Computed values

In₅RuY₃ in P6̄2m was studied in r2SCAN, where its colour CIELAB (L*) equals 76, its colour CIELAB (a*) equals -1, its colour CIELAB (b*) equals 0.00 and its colour CIELAB (C*) equals 1.
Within r2SCAN, S₅Y₂Zr in Pnma is found to have an electron mass (along b) of 0.53 m_e, an electron mass (along c) of 1.0 m_e and an electron mass (along a) of 1.5 m_e.
La₃S₈Y₅ in R3̄m was studied in r2SCAN, where its absorption of a small sphere in water (400 to 700 nm) equals 60 μm²/μm³ and its absorption of a small sphere in water (700 to 1350 nm) equals 4.3 μm²/μm³.
Within r2SCAN+rVV10, CHKN2 in P212121 is found to have a hole mass (along b) of 5.8 m_e, a hole mass (along a) of 6.3 m_e and a hole mass (along c) of 6.5 m_e.
Cr₂F₆Li in Pc was studied in r2SCAN+U, where its electron density of states mass equals 6.3 m_e, its effective density of conduction states at 300 K equals 4e+20 per cm³, its distance to the next conduction band of its spin equals 0.00 eV, its distance to the conduction bottom of the other spin equals 1.17 eV, its hole mass equals 27 m_e and its hole density of states mass equals 20 m_e.
Cr₂FeMn in Pmmm was studied in r2SCAN, where its nearest neighbours (Cr–Fe) equals 2.52 Å and its nearest neighbours (Cr–Mn) equals 2.52 Å.
Cl₆KNaOs in P312 was studied in r2SCAN+rVV10, where its mean Bader basin volume (K) equals 21.6 Å³, its mean Bader basin volume (Na) equals 9.0 Å³, its mean Bader basin volume (Os) equals 13.8 Å³ and its mean Bader basin volume (Cl) equals 32.7 Å³.
Within r2SCAN, HNaO₇P₂Zn in P1̄ is found to have a mean electron effective mass of 0.49 electron masses.
Ga₂S₄Zn in I4̄2m was studied in r2SCAN, where its field gradient Vzz (Zn) equals -1.52 ×10²¹ V/m², its field gradient's asymmetry (Zn) equals 0.00, its quadrupole coupling size (Zn) equals 4.50 MHz, its highest NQR line (Zn) equals 1.35 MHz, its field gradient Vzz (Ga) equals 0.47 ×10²¹ V/m² and its field gradient's asymmetry (Ga) equals 0.00.
C12H14Br2SiZr in C2/c was studied in r2SCAN+rVV10, where its nearest neighbours (C–H) equals 1.08 Å, its nearest neighbours (C–C) equals 1.40 Å, its nearest neighbours (Si–C) equals 1.85 Å, its nearest neighbours (Zr–C) equals 2.48 Å and its nearest neighbours (Zr–Br) equals 2.61 Å.
Within r2SCAN, B₄ReTb in Pbam is found to have an absorption of a small sphere in water (400 to 700 nm) of 12 μm²/μm³ and an absorption of a small sphere in water (700 to 1350 nm) of 5.0 μm²/μm³.
Hf₃O₁₂SnSr₄ in P1̄ was studied in r2SCAN, where its distance to the next valence band equals 0.00 eV.
Within r2SCAN shifted to the HSE06 gap, BeCl₄Li₂ in Pnma is found to have an onset of direct absorption at 1 per μm of 7.93 eV, a calculated onset above band gap of 0.10 eV, an onset of direct absorption at 10 per μm of 8.39 eV, a direct absorption at 589 nm of 0.00 per μm and an efficiency of an ideal solar cell 0.5 μm thick by direct absorption of 0.0 %.
Within r2SCAN, Al₂CO in R3̄m is found to have a distance to the next valence band of 0.00 eV.
Within r2SCAN, KZnNpO5 in C2/c is found to have a distance to the next conduction band of 0.00 eV, a hole mass of 2.1 m_e, a hole density of states mass of 2.3 m_e, an effective density of valence states at 300 K of 9e+19 per cm³ and a distance to the next valence band of 0.14 eV.
Au₆MgPd₂ in P4₂/mnm was studied in r2SCAN, where its plasma frequency equals 5.86 eV, its rms Fermi velocity equals 9.11 ×10⁵ m/s, its resistivity times mean free path equals 14.0 ×10⁻¹⁶ Ω m², its lowest plasma frequency equals 5.66 eV, its highest plasma frequency equals 5.95 eV and its resistivity times mean free path along best axis equals 13.5 ×10⁻¹⁶ Ω m².